Simulation summary

PBE0 predicts that Ba2ZrTiO6 (Pmm2) has a calculated lowest direct bandgap of 4.514 eV.
HSE06@PBE gives InAlPAs (R3m) a calculated lowest direct bandgap of 1.973 eV.
hybrid DFT (HSE06) gives a nanosheet of Mg2SiSe6S (+1.5% biaxial strain in its plane) (remark: doubtful: the cells may differ in a second way, such as a distortion that only some of them made, so their differences needn't come from the stated change) a calculated lowest direct bandgap of 1.967 eV.
HSE06@PBE gives Li2CdZnP2 (R3m) a calculated lowest direct bandgap of 1.617 eV.
DFT (PBEsol) gives Ga7AlP8 (P-4m2) a calculated lowest direct bandgap of 1.431 eV.
DFT (PBEsol) gives HgZn4S5 (R3m) (+1.2% shear strain between [0001] and [11-20]) a calculated lowest direct bandgap of 0.855 eV.
HSE03 gives Mg5Se2Te3 (C2/m) a calculated lowest direct bandgap of 1.454 eV.
DFT (PBEsol) gives CsCl (Pm-3m) (-3% biaxial strain in the (110) plane) a calculated lowest direct bandgap of 4.956 eV. Measurements on unstrained CsCl (Pm-3m) find a band gap of 8.3 eV.
DFT (PBE) gives SrZrN2 (R-3m) a calculated lowest direct bandgap of 0.781 eV.
PBE+D3(BJ) predicts that InS (P63/mmc) (on the lattice of InSe) has a calculated lowest direct bandgap of 0.468 eV. In the lab, unstrained InS (β, orthorhombic) shows a smallest direct gap of 2.58 eV.
DFT (PBE) gives Sr2HfPbO6 (Fm-3m) a calculated lowest direct bandgap of 2.352 eV.
DFT (r2SCAN) predicts that KCdAs (P4/nmm) (on the lattice of KMnAs) has a calculated lowest direct bandgap of 0.712 eV.